DFT results

crystal, system, theory, remark, "surface stress fxx (x along the 5.12 Å cell edge, tensile > 0) [N/m]", "surface stress ⊥ 5.12 Å cell edge (+ tensile, − compressive) [N/m]", magnitude of the surface stress fxy (x along the 5.12 Å cell edge) [N/m]
"unsupported ultrathin film of alpha-phase Al2O3 (corundum, R-3c) consisting of 6 cation layers parallel to (11-20)", "4.8 × 4.8 × 13.0 Å cell setting, each surface with 1 × (2 N in place of 3 O) per 36 Å² cell", r2SCAN+rVV10, not checked against measurements, 0.27, 6.09, 1.33